According to r²SCAN+rVV10, the ligand transfer O* + Hacac → O-H* + acac*, which hands acac to a top Ti atom (originally bonded to 5 O) on clean (110) facet of rutile-structured TiO2 (surface area of 1.15 nm² per cell) (remark: sensitive to the slab's thickness) has a length of the new O-Ti bond in the product of 1.94 Å and a length of the new H-O bond in the product of 0.97 Å.